Computed values

When MgO<sub>6</sub>Sr<sub>2</sub>Te [C2/m] is calculated with an optimally tuned hybrid (PBE-based, with a spin-orbit correction), the calculated excess of the least direct gap over the band gap, by the optimally tuned hybrid is 0.00 eV.